Relaxed structures from a DFT study of Zn on In's site beside a vacancy of Se in free-standing monolayer InSe

They can include metastable forms and reference structures, such as a clean host or a free molecule. Learned potentials proposed many of the starting structures, and made any amorphous part.

A slab (In71Se71Zn, net moment 1 μB), relaxed in HSE06:
143
Lattice="24.2335 0 0 -12.1167 20.9868 0 0 0 21" pbc="T T F"
Se 0 2.233 7.763
Se 4.047 2.311 7.873
Se 8.067 2.334 7.927
Se 12.117 2.336 7.941
Se 16.166 2.334 7.927
Se 20.186 2.311 7.872
Se 6.055 5.824 7.906
Se 10.095 5.819 7.935
Se 14.138 5.82 7.935
Se 18.178 5.824 7.905
Se -2.008 5.869 7.855
Se 2.008 5.869 7.855
Se -4.037 9.334 7.907
Se 4.037 9.334 7.907
Se 8.075 9.315 7.924
Se 12.117 9.311 7.93
Se 16.159 9.315 7.924
Se 0 9.364 7.881
Se -6.058 12.821 7.917
Se -2.022 12.844 7.909
Se 2.021 12.844 7.909
Se 6.057 12.821 7.917
Se 10.095 12.806 7.918
Se 14.139 12.806 7.918
Se -8.076 16.308 7.904
Se -4.04 16.329 7.914
Se 0 16.338 7.916
Se 4.039 16.329 7.913
Se 8.076 16.308 7.904
Se 12.117 16.296 7.904
Se -10.125 19.8 7.864
Se -6.057 19.813 7.889
Se -2.022 19.83 7.921
Se 2.021 19.83 7.92
Se 6.057 19.813 7.889
Se 10.125 19.799 7.864
In -1.964 3.476 8.973
In 1.964 3.477 8.974
In -4.036 6.996 9.144
In 0 7.037 9.13
In 4.036 6.996 9.145
In 10.101 17.489 9.144
In 14.133 17.49 9.144
In -8.113 20.943 9.118
In 8.112 20.944 9.117
In 6.036 3.492 9.164
In 10.087 3.489 9.192
In 14.146 3.489 9.192
In 18.198 3.492 9.163
In 8.07 6.985 9.177
In 12.117 6.983 9.188
In 16.164 6.985 9.177
In -6.057 10.492 9.17
In -2.019 10.512 9.154
In 2.019 10.512 9.154
In 6.057 10.492 9.171
In 10.096 10.481 9.178
In 14.138 10.481 9.178
In -4.044 14.001 9.168
In 0 14.006 9.165
In 4.044 14.001 9.168
In 8.081 13.987 9.168
In 12.117 13.976 9.166
In 16.152 13.987 9.168
In -6.068 17.49 9.159
In -2.024 17.497 9.171
In 2.023 17.497 9.17
In 6.068 17.489 9.159
In -4.056 20.98 9.168
In 0 20.984 9.182
In 4.056 20.98 9.168
In 12.117 20.974 9.243
In -1.749 3.526 11.806
In 1.746 3.525 11.808
Zn 12.117 20.519 11.813
In -4.019 6.984 11.943
In 4.019 6.985 11.944
In 0 7.057 11.929
In 10.108 17.482 11.949
In 14.125 17.483 11.95
In -8.181 20.973 11.91
In 8.181 20.972 11.909
In 8.034 0 11.966
In 12.117 0.001 11.98
In 16.199 0 11.966
In 5.946 3.488 11.962
In 10.063 3.485 11.992
In 14.17 3.485 11.992
In 18.287 3.488 11.961
In 8.058 6.976 11.978
In 12.117 6.977 11.988
In 16.175 6.976 11.977
In -6.052 10.488 11.97
In -2.021 10.518 11.953
In 2.021 10.519 11.953
In 6.052 10.488 11.97
In 10.093 10.477 11.978
In 14.141 10.477 11.978
In -4.049 14.01 11.967
In 0 14.012 11.965
In 4.048 14.01 11.966
In 8.083 13.988 11.968
In 12.117 13.97 11.964
In 16.151 13.989 11.968
In -6.083 17.51 11.96
In -2.029 17.505 11.97
In 2.029 17.505 11.97
In 6.083 17.51 11.96
Se 3.797 2.36 13.09
Se 20.436 2.359 13.089
Se 7.996 2.336 13.212
Se 12.117 2.335 13.229
Se 16.238 2.336 13.211
Se -1.969 5.801 13.155
Se 1.97 5.802 13.156
Se 6.016 5.816 13.218
Se 10.082 5.821 13.237
Se 14.152 5.821 13.237
Se 18.218 5.816 13.217
Se -4.019 9.315 13.205
Se 4.019 9.316 13.205
Se 8.064 9.312 13.226
Se 12.117 9.313 13.232
Se 16.17 9.311 13.226
Se 0 9.36 13.212
Se -6.057 12.823 13.219
Se -2.023 12.844 13.215
Se 2.023 12.844 13.215
Se 6.057 12.823 13.219
Se 10.095 12.81 13.224
Se 14.139 12.81 13.224
Se -8.09 16.325 13.214
Se -4.057 16.345 13.216
Se 0 16.343 13.219
Se 4.057 16.345 13.215
Se 8.089 16.325 13.214
Se 12.117 16.3 13.207
Se -10.195 19.838 13.156
Se -2.043 19.838 13.221
Se 2.043 19.838 13.22
Se 10.194 19.837 13.155
Se -6.131 19.853 13.196
Se 6.131 19.853 13.195

A slab (In71Se71Zn, charge -1), relaxed in r2SCAN+rVV10:
143
Lattice="24.0428 0 0 -12.0214 20.8217 0 0 0 21" pbc="T T F"
Se -0.001 2.266 7.768
Se 3.971 2.319 7.844
Se 20.073 2.32 7.844
Se -1.985 5.787 7.822
Se 1.985 5.787 7.823
Se 0 9.286 7.843
Se -10.054 19.664 7.838
Se 10.055 19.663 7.839
Se 7.992 2.322 7.901
Se 12.021 2.324 7.917
Se 16.052 2.322 7.902
Se 5.999 5.773 7.878
Se 10.012 5.774 7.908
Se 14.031 5.774 7.908
Se 18.044 5.773 7.877
Se 8.009 9.239 7.893
Se 12.021 9.236 7.901
Se 16.034 9.239 7.893
Se -4.003 9.257 7.872
Se 4.003 9.257 7.872
Se -6.012 12.723 7.884
Se -2.006 12.746 7.874
Se 2.006 12.746 7.874
Se 6.012 12.722 7.885
Se 10.015 12.706 7.886
Se 14.027 12.706 7.886
Se -8.018 16.188 7.871
Se -4.011 16.206 7.88
Se 0 16.214 7.883
Se 4.011 16.206 7.88
Se 8.017 16.187 7.868
Se 12.021 16.174 7.867
Se -6.017 19.667 7.856
Se -2.008 19.68 7.889
Se 2.008 19.68 7.888
Se 6.017 19.666 7.858
In 3.962 -0.001 9.101
In 20.081 0 9.101
In -3.966 6.919 9.124
In 3.966 6.92 9.124
In 0 6.951 9.108
In -1.997 10.42 9.136
In 1.997 10.42 9.136
In 0 13.896 9.15
In -10.029 17.38 9.127
In -6.027 17.366 9.143
In 6.028 17.365 9.144
In 10.027 17.378 9.127
In 7.987 0 9.156
In 12.022 0.001 9.17
In 16.055 -0.001 9.156
In 0 0.063 9.232
In -1.935 3.458 9.158
In 1.936 3.458 9.157
In 5.943 3.451 9.154
In 9.996 3.46 9.184
In 14.047 3.46 9.184
In 18.101 3.452 9.154
In 7.989 6.922 9.167
In 12.022 6.923 9.179
In 16.054 6.922 9.167
In -6 10.405 9.156
In 6 10.404 9.156
In 10.012 10.397 9.166
In 14.031 10.397 9.166
In -8.018 13.886 9.154
In -4.012 13.893 9.152
In 4.011 13.893 9.152
In 8.018 13.886 9.154
In 12.022 13.876 9.152
In -2.01 17.364 9.156
In 2.01 17.365 9.156
Zn 12.023 20.426 11.77
In 3.894 0.013 11.883
In 7.96 0.007 11.94
In 16.083 0.007 11.94
In 20.152 0.013 11.883
In 5.828 3.447 11.941
In 18.216 3.447 11.941
In -3.945 6.893 11.908
In 3.944 6.893 11.908
In 0 6.976 11.899
In -5.993 10.397 11.94
In -2 10.426 11.921
In 2 10.426 11.921
In 5.993 10.396 11.94
In 14.035 10.389 11.95
In -4.017 13.902 11.936
In 0 13.901 11.935
In 4.016 13.902 11.936
In 8.02 13.887 11.939
In 12.022 13.866 11.935
In 16.022 13.886 11.939
In -6.041 17.383 11.929
In -2.015 17.373 11.941
In 2.015 17.373 11.942
In 6.042 17.383 11.93
In 10.039 17.368 11.916
In 14.002 17.37 11.916
In 12.022 0.005 11.954
In -1.49 3.36 11.953
In 1.489 3.358 11.952
In 9.966 3.454 11.97
In 14.076 3.454 11.969
In 7.975 6.909 11.952
In 12.022 6.913 11.963
In 16.069 6.908 11.952
In 10.008 10.389 11.95
Se 3.727 2.329 13.126
Se 20.316 2.329 13.127
Se -10.138 19.707 13.135
Se 10.141 19.705 13.133
Se 7.907 2.324 13.201
Se 12.021 2.323 13.219
Se 16.136 2.325 13.2
Se -1.945 5.741 13.159
Se 1.944 5.739 13.157
Se 5.952 5.765 13.209
Se 9.997 5.775 13.231
Se 14.046 5.775 13.232
Se 18.091 5.765 13.21
Se -3.983 9.229 13.187
Se 3.982 9.229 13.188
Se 7.996 9.234 13.217
Se 12.021 9.238 13.224
Se 16.047 9.234 13.216
Se 0 9.284 13.2
Se -6.011 12.722 13.207
Se -2.009 12.744 13.203
Se 2.008 12.744 13.203
Se 6.01 12.722 13.207
Se 10.015 12.708 13.213
Se 14.028 12.708 13.214
Se -8.035 16.206 13.201
Se -4.029 16.221 13.205
Se 0 16.218 13.209
Se 4.029 16.221 13.205
Se 8.035 16.206 13.204
Se 12.021 16.174 13.2
Se -6.091 19.7 13.189
Se -2.03 19.688 13.213
Se 2.03 19.688 13.214
Se 6.092 19.701 13.188

A slab (In71Se71Zn, charge -1), relaxed in HSE06:
143
Lattice="24.2335 0 0 -12.1167 20.9868 0 0 0 21" pbc="T T F"
Se 0 2.287 7.765
Se -2.002 5.842 7.839
Se 2.002 5.842 7.84
Se -10.126 19.815 7.849
Se 4.004 2.334 7.862
Se 8.054 2.342 7.937
Se 12.117 2.343 7.949
Se 16.18 2.342 7.938
Se 20.229 2.335 7.862
Se 6.046 5.818 7.907
Se 10.092 5.819 7.939
Se 14.142 5.819 7.939
Se 18.187 5.819 7.908
Se -4.035 9.334 7.897
Se 4.035 9.334 7.896
Se 8.072 9.31 7.92
Se 12.117 9.306 7.928
Se 16.161 9.31 7.92
Se 0 9.364 7.867
Se -6.058 12.823 7.907
Se 6.058 12.823 7.907
Se 10.094 12.803 7.908
Se 14.139 12.803 7.907
Se -2.021 12.851 7.898
Se 2.021 12.851 7.897
Se -8.079 16.314 7.89
Se -4.041 16.337 7.905
Se 0 16.347 7.91
Se 4.041 16.338 7.905
Se 8.079 16.314 7.89
Se 12.116 16.299 7.884
Se -6.064 19.824 7.884
Se -2.023 19.839 7.92
Se 2.023 19.839 7.919
Se 6.064 19.825 7.885
Se 10.127 19.815 7.851
In 3.99 -0.002 9.103
In 20.243 -0.001 9.103
In -1.946 3.487 9.139
In 1.946 3.486 9.139
In -3.997 6.978 9.128
In 0 7.01 9.108
In 3.997 6.978 9.128
In -2.014 10.508 9.139
In 2.014 10.508 9.139
In 12.117 13.984 9.149
In -10.107 17.514 9.121
In -6.075 17.503 9.146
In 6.075 17.503 9.147
In 10.106 17.514 9.122
In 8.05 -0.001 9.166
In 12.117 0.002 9.183
In 16.183 -0.001 9.167
In 0 0.064 9.21
In 5.984 3.478 9.162
In 10.076 3.487 9.197
In 14.157 3.488 9.198
In 18.249 3.479 9.163
In 8.052 6.975 9.176
In 12.117 6.977 9.189
In 16.181 6.976 9.176
In -6.048 10.488 9.16
In 6.048 10.488 9.16
In 10.091 10.477 9.17
In 14.142 10.477 9.171
In -8.081 13.994 9.154
In -4.044 14.005 9.155
In 0 14.01 9.154
In 4.043 14.005 9.155
In 8.081 13.994 9.154
In -2.026 17.505 9.164
In 2.026 17.505 9.164
Zn 12.118 20.581 11.779
In 3.916 0.014 11.9
In 20.319 0.014 11.9
In -3.974 6.957 11.927
In 0 7.038 11.913
In 3.973 6.956 11.927
In -2.016 10.514 11.939
In 2.016 10.514 11.938
In 12.117 13.972 11.946
In -6.089 17.52 11.946
In 6.09 17.52 11.947
In 10.116 17.497 11.927
In 14.118 17.497 11.926
In 8.02 0.007 11.964
In 12.117 0.005 11.981
In 16.214 0.007 11.965
In -1.501 3.414 11.95
In 1.501 3.413 11.951
In 5.865 3.473 11.963
In 10.046 3.482 11.997
In 14.187 3.482 11.997
In 18.369 3.473 11.964
In 8.036 6.963 11.975
In 12.117 6.968 11.989
In 16.197 6.963 11.975
In -6.041 10.482 11.958
In 6.04 10.481 11.958
In 10.087 10.47 11.969
In 14.146 10.47 11.969
In -4.048 14.013 11.954
In 0 14.014 11.954
In 4.048 14.013 11.953
In 8.082 13.993 11.953
In 16.151 13.993 11.953
In -2.032 17.512 11.963
In 2.032 17.513 11.963
Se 3.742 2.349 13.119
Se 20.492 2.349 13.12
Se -10.21 19.84 13.136
Se 10.212 19.841 13.136
Se 7.966 2.343 13.199
Se 12.117 2.34 13.226
Se 16.268 2.344 13.2
Se -1.958 5.799 13.155
Se 1.958 5.799 13.155
Se 5.993 5.812 13.207
Se 10.074 5.822 13.235
Se 14.158 5.822 13.235
Se 18.24 5.812 13.207
Se -4.014 9.31 13.185
Se 4.014 9.31 13.185
Se 8.058 9.308 13.215
Se 12.116 9.313 13.224
Se 16.175 9.309 13.215
Se 0 9.363 13.194
Se -6.058 12.825 13.203
Se -2.024 12.848 13.2
Se 2.024 12.848 13.2
Se 6.057 12.825 13.203
Se 10.094 12.809 13.207
Se 14.139 12.809 13.208
Se -8.097 16.329 13.195
Se -4.062 16.349 13.203
Se 0 16.348 13.208
Se 4.062 16.349 13.203
Se 8.097 16.329 13.196
Se 12.117 16.298 13.188
Se -2.047 19.844 13.216
Se 2.048 19.844 13.216
Se -6.145 19.855 13.185
Se 6.145 19.856 13.184

A slab (In71Se71Zn, charge -2, net moment 1 μB), relaxed in r2SCAN+rVV10:
143
Lattice="24.0428 0 0 -12.0214 20.8217 0 0 0 21" pbc="T T F"
Se -0.002 2.279 7.758
Se 3.971 2.322 7.827
Se 20.074 2.322 7.83
Se -1.985 5.779 7.826
Se 1.987 5.784 7.821
Se 0 9.282 7.848
Se -10.058 19.671 7.837
Se 10.057 19.672 7.841
Se 7.993 2.326 7.907
Se 12.024 2.327 7.92
Se 16.054 2.326 7.913
Se 6 5.777 7.876
Se 10.014 5.778 7.907
Se 14.033 5.777 7.911
Se 18.046 5.775 7.882
Se 8.01 9.242 7.894
Se 12.023 9.239 7.904
Se 16.036 9.24 7.897
Se -4.001 9.257 7.876
Se 4.004 9.261 7.872
Se -6.011 12.723 7.887
Se -2.005 12.746 7.877
Se 2.006 12.746 7.877
Se 6.013 12.726 7.886
Se 10.016 12.71 7.887
Se 14.029 12.708 7.887
Se -8.019 16.191 7.869
Se -4.01 16.208 7.882
Se 0.001 16.216 7.888
Se 4.011 16.209 7.885
Se 8.019 16.192 7.87
Se 12.022 16.178 7.865
Se -6.017 19.669 7.855
Se -2.006 19.683 7.891
Se 2.009 19.683 7.894
Se 6.018 19.669 7.859
In 3.963 0.006 9.095
In 20.08 0.008 9.099
In 1.941 3.455 9.143
In -3.964 6.92 9.127
In 0 6.947 9.111
In 3.968 6.923 9.121
In -1.996 10.422 9.14
In 1.998 10.422 9.139
In -10.028 17.383 9.125
In -6.027 17.368 9.143
In 6.028 17.368 9.147
In 10.029 17.383 9.125
In 7.989 0.001 9.157
In 12.022 0.004 9.176
In 16.056 0 9.162
In 0.001 0.078 9.225
In -1.943 3.454 9.161
In 5.939 3.455 9.15
In 10 3.466 9.188
In 14.046 3.465 9.192
In 18.109 3.453 9.157
In 7.992 6.924 9.168
In 12.023 6.926 9.183
In 16.055 6.923 9.173
In -5.999 10.406 9.16
In 6.002 10.408 9.158
In 10.013 10.4 9.17
In 14.033 10.399 9.17
In -8.017 13.889 9.155
In -4.01 13.895 9.156
In 0.001 13.897 9.155
In 4.012 13.895 9.157
In 8.019 13.889 9.157
In 12.023 13.88 9.152
In -2.01 17.368 9.161
In 2.011 17.368 9.163
Zn 12.022 20.454 11.764
In 3.894 0.019 11.879
In 7.959 0.009 11.944
In 16.085 0.008 11.949
In 20.149 0.02 11.884
In 1.493 3.352 11.937
In 5.816 3.45 11.94
In 18.233 3.448 11.948
In -3.937 6.884 11.913
In 3.943 6.89 11.907
In -0.001 6.971 11.904
In -5.99 10.395 11.948
In -1.998 10.425 11.928
In 1.999 10.425 11.927
In 5.994 10.396 11.945
In -8.02 13.889 11.944
In -4.015 13.902 11.944
In 0 13.9 11.944
In 4.016 13.902 11.945
In 8.022 13.89 11.945
In 12.024 13.87 11.939
In -6.041 17.386 11.932
In 6.042 17.385 11.936
In 10.043 17.376 11.917
In 14.001 17.379 11.917
In 12.021 0.008 11.965
In -1.48 3.342 11.954
In 9.968 3.458 11.977
In 14.077 3.457 11.981
In 7.976 6.911 11.957
In 12.023 6.918 11.972
In 16.072 6.91 11.961
In 10.009 10.393 11.958
In 14.038 10.392 11.959
In -2.016 17.376 11.95
In 2.016 17.375 11.952
Se 3.718 2.331 13.131
Se 20.329 2.327 13.142
Se -10.145 19.721 13.128
Se 10.147 19.719 13.127
Se 7.898 2.33 13.197
Se 12.021 2.326 13.231
Se 16.147 2.329 13.201
Se -1.939 5.726 13.162
Se 1.945 5.727 13.155
Se 5.95 5.766 13.211
Se 9.997 5.779 13.24
Se 14.048 5.779 13.242
Se 18.097 5.765 13.217
Se -3.978 9.222 13.192
Se 3.982 9.224 13.19
Se 7.996 9.236 13.224
Se 12.023 9.243 13.232
Se 16.05 9.236 13.227
Se 0.001 9.278 13.206
Se -6.01 12.723 13.213
Se -2.008 12.741 13.212
Se 2.008 12.741 13.212
Se 6.012 12.722 13.213
Se 10.017 12.714 13.221
Se 14.029 12.714 13.222
Se -8.038 16.214 13.204
Se -4.032 16.223 13.212
Se -0.001 16.219 13.218
Se 4.032 16.222 13.214
Se 8.04 16.213 13.206
Se 12.023 16.182 13.202
Se -6.096 19.705 13.19
Se -2.033 19.692 13.222
Se 2.031 19.692 13.224
Se 6.098 19.704 13.195

A slab (In71Se71Zn, charge +1), relaxed in HSE06:
143
Lattice="24.2335 0 0 -12.1167 20.9868 0 0 0 21" pbc="T T F"
Se 4.091 2.3 7.815
Se 20.142 2.301 7.814
Se -2.03 5.878 7.802
Se 2.03 5.878 7.803
Se 0 2.242 7.858
Se 8.088 2.324 7.879
Se 12.116 2.326 7.883
Se 16.145 2.325 7.879
Se 6.07 5.828 7.876
Se 10.101 5.825 7.885
Se 14.132 5.825 7.885
Se 18.163 5.828 7.875
Se -4.046 9.332 7.876
Se 0 9.344 7.859
Se 4.046 9.332 7.877
Se 8.082 9.326 7.882
Se 12.117 9.323 7.887
Se 16.151 9.325 7.882
Se -6.061 12.823 7.882
Se -2.022 12.827 7.874
Se 2.021 12.827 7.875
Se 6.061 12.823 7.882
Se 10.098 12.82 7.883
Se 14.135 12.82 7.883
Se -8.079 16.314 7.875
Se -4.038 16.317 7.878
Se 0 16.32 7.877
Se 4.038 16.317 7.878
Se 8.078 16.314 7.875
Se 12.117 16.315 7.886
Se -10.127 19.814 7.859
Se -6.054 19.807 7.867
Se -2.018 19.815 7.879
Se 2.018 19.815 7.879
Se 6.054 19.807 7.867
Se 10.127 19.814 7.858
In 2.033 3.495 8.884
In 22.2 3.496 8.883
In 6.078 3.494 9.115
In 10.105 3.494 9.138
In 14.128 3.494 9.138
In 18.155 3.494 9.114
In 0 7.013 9.073
In 4.06 7.006 9.111
In 8.094 7.001 9.137
In 12.117 6.997 9.143
In 16.14 7.001 9.136
In 20.173 7.006 9.11
In -2.025 10.505 9.123
In 2.025 10.505 9.123
In 6.071 10.499 9.135
In 10.102 10.495 9.141
In 14.132 10.495 9.141
In 18.162 10.499 9.135
In -4.043 13.99 9.135
In 0 13.992 9.131
In 4.042 13.99 9.135
In 8.083 13.99 9.138
In 12.117 13.986 9.138
In 16.15 13.99 9.138
In -10.094 17.487 9.128
In -6.061 17.475 9.13
In -2.02 17.482 9.133
In 2.02 17.482 9.133
In 6.061 17.475 9.13
In 10.094 17.487 9.128
In -8.097 20.944 9.092
In 8.098 20.944 9.09
In -4.04 20.971 9.128
In 0 20.978 9.137
In 4.04 20.972 9.128
In 12.116 20.915 9.278
In 2.443 3.722 11.658
In 21.795 3.72 11.657
Zn 12.117 20.458 11.845
In 6.107 3.497 11.925
In 10.108 3.495 11.938
In 14.126 3.496 11.938
In 18.127 3.497 11.924
In 0 6.999 11.87
In 4.079 7.03 11.922
In 8.096 7.002 11.937
In 12.117 6.996 11.944
In 16.137 7.002 11.937
In 20.154 7.03 11.921
In -2.018 10.5 11.921
In 2.017 10.5 11.922
In 6.074 10.502 11.935
In 10.102 10.495 11.942
In 14.132 10.495 11.942
In 18.16 10.502 11.935
In -4.042 13.991 11.935
In 0 13.991 11.931
In 4.042 13.991 11.935
In 8.084 13.991 11.939
In 12.117 13.984 11.937
In 16.15 13.991 11.938
In -10.094 17.483 11.937
In -6.066 17.483 11.931
In -2.021 17.482 11.933
In 2.021 17.482 11.933
In 6.066 17.483 11.931
In 10.094 17.483 11.936
In -8.134 20.947 11.888
In 8.133 20.948 11.887
In -4.051 20.965 11.926
In 0 20.976 11.936
In 4.051 20.966 11.925
Se 4.013 2.328 13.161
Se 8.077 2.318 13.188
Se 12.117 2.322 13.197
Se 16.156 2.318 13.188
Se 20.221 2.328 13.159
Se -2.008 5.799 13.152
Se 2.008 5.799 13.153
Se 6.06 5.824 13.182
Se 10.097 5.823 13.198
Se 14.136 5.823 13.198
Se 18.174 5.824 13.182
Se -4.035 9.326 13.184
Se 0 9.294 13.161
Se 4.035 9.326 13.184
Se 8.078 9.324 13.197
Se 12.117 9.324 13.198
Se 16.155 9.324 13.197
Se -6.059 12.824 13.193
Se -2.018 12.816 13.186
Se 2.017 12.817 13.186
Se 6.058 12.824 13.193
Se 10.097 12.823 13.197
Se 14.136 12.822 13.197
Se -8.08 16.323 13.195
Se -4.043 16.323 13.188
Se 0 16.319 13.188
Se 4.043 16.323 13.188
Se 8.079 16.323 13.196
Se 12.116 16.318 13.185
Se -10.161 19.848 13.156
Se -6.097 19.832 13.166
Se -2.028 19.817 13.187
Se 2.028 19.817 13.187
Se 6.096 19.832 13.166
Se 10.16 19.849 13.155

A slab (In71Se71Zn, charge +1), relaxed in HSE06:
143
Lattice="24.2335 0 0 -12.1167 20.9868 0 0 0 21" pbc="T T F"
Se 4.095 2.305 7.813
Se 20.144 2.305 7.815
Se -2.028 5.883 7.803
Se 2.032 5.883 7.802
Se 0.003 2.243 7.858
Se 8.091 2.33 7.879
Se 12.119 2.331 7.883
Se 16.147 2.33 7.88
Se 6.072 5.834 7.875
Se 10.103 5.831 7.883
Se 14.134 5.831 7.883
Se 18.165 5.834 7.875
Se -4.044 9.339 7.877
Se 4.048 9.339 7.877
Se 8.085 9.332 7.882
Se 12.119 9.33 7.887
Se 16.154 9.332 7.882
Se 0.002 9.351 7.861
Se -6.059 12.831 7.885
Se -2.019 12.834 7.877
Se 2.024 12.834 7.878
Se 6.063 12.83 7.884
Se 10.1 12.827 7.884
Se 14.138 12.827 7.884
Se -8.075 16.321 7.876
Se -4.035 16.323 7.88
Se 0.002 16.326 7.88
Se 4.04 16.324 7.881
Se 8.08 16.321 7.877
Se 12.119 16.322 7.888
Se -10.124 19.82 7.858
Se -6.051 19.812 7.869
Se -2.015 19.821 7.881
Se 2.02 19.821 7.881
Se 6.056 19.813 7.869
Se 10.129 19.82 7.86
In 2.036 3.5 8.88
In 22.203 3.5 8.881
In 6.081 3.5 9.113
In 10.108 3.501 9.137
In 14.13 3.501 9.138
In 18.158 3.5 9.114
In 0.002 7.019 9.073
In 4.062 7.012 9.109
In 8.096 7.007 9.136
In 12.119 7.003 9.141
In 16.141 7.007 9.135
In 20.175 7.013 9.11
In -2.023 10.511 9.125
In 2.027 10.511 9.125
In 6.074 10.506 9.136
In 10.104 10.502 9.141
In 14.134 10.502 9.141
In 18.164 10.506 9.136
In -8.081 13.997 9.139
In -4.04 13.997 9.138
In 0.002 13.998 9.134
In 4.045 13.997 9.138
In 8.086 13.996 9.139
In 12.119 13.993 9.14
In -10.091 17.494 9.129
In -6.058 17.48 9.132
In -2.017 17.488 9.136
In 2.022 17.488 9.136
In 6.063 17.481 9.133
In 10.096 17.494 9.131
In -8.096 20.95 9.091
In 8.1 20.95 9.093
In -4.037 20.978 9.129
In 0.002 20.984 9.138
In 4.042 20.978 9.13
In 12.119 20.919 9.28
In 2.443 3.726 11.653
In 21.796 3.724 11.654
Zn 12.118 20.46 11.844
In 6.111 3.503 11.923
In 10.11 3.502 11.937
In 14.128 3.502 11.938
In 18.127 3.503 11.924
In 0.002 7.003 11.87
In 4.081 7.037 11.92
In 8.098 7.009 11.936
In 12.119 7.003 11.942
In 16.139 7.009 11.936
In 20.156 7.037 11.921
In -2.016 10.505 11.923
In 2.02 10.505 11.923
In 6.076 10.508 11.936
In 10.104 10.502 11.942
In 14.135 10.502 11.942
In 18.162 10.508 11.936
In -8.082 13.998 11.94
In -4.039 13.997 11.938
In 0.002 13.997 11.935
In 4.044 13.997 11.938
In 8.086 13.997 11.94
In 12.119 13.991 11.939
In -10.091 17.49 11.938
In -6.063 17.489 11.933
In -2.019 17.488 11.936
In 2.023 17.488 11.936
In 6.068 17.49 11.934
In 10.096 17.49 11.939
In -8.133 20.953 11.888
In -4.049 20.973 11.927
In 0.002 20.983 11.938
In 4.054 20.973 11.928
In 8.137 20.953 11.89
Se -2.007 5.803 13.149
Se 2.011 5.803 13.15
Se 4.015 2.335 13.156
Se 8.08 2.325 13.189
Se 12.119 2.329 13.197
Se 16.158 2.325 13.19
Se 20.223 2.336 13.158
Se 6.061 5.83 13.181
Se 10.1 5.829 13.197
Se 14.138 5.829 13.197
Se 18.176 5.83 13.181
Se -4.033 9.332 13.186
Se 0.002 9.298 13.162
Se 4.038 9.331 13.186
Se 8.081 9.33 13.197
Se 12.119 9.33 13.197
Se 16.158 9.33 13.197
Se -6.057 12.83 13.194
Se -2.015 12.821 13.189
Se 2.02 12.822 13.188
Se 6.061 12.829 13.195
Se 10.1 12.829 13.198
Se 14.139 12.828 13.198
Se -8.078 16.33 13.197
Se -4.041 16.329 13.191
Se 0.002 16.325 13.191
Se 4.046 16.329 13.191
Se 8.082 16.329 13.198
Se 12.12 16.325 13.187
Se -6.095 19.839 13.167
Se -2.026 19.824 13.188
Se 2.031 19.824 13.188
Se 6.099 19.839 13.168
Se -10.159 19.855 13.158
Se 10.163 19.855 13.16
